Simulation summary

ωB97X-D3(BJ) run on gas-phase ligand-exchange reaction NbI5 + SiCl4 → NbClI4 + SiCl3I finished: new Nb–Cl bond length in the first product = 2.30 angstrom, Mayer bond order (MBO) of the newly formed Nb–Cl bond in the first product = 1.17, Hirshfeld partial charge on the Nb atom of the first product = 0.51 e, length of the newly formed Si–I bond in the second product = 2.39 angstrom, Mayer bond order of the new Si-I bond in the second product = 1.24, net charge on Si in the second product from Hirshfeld population analysis = 0.29 e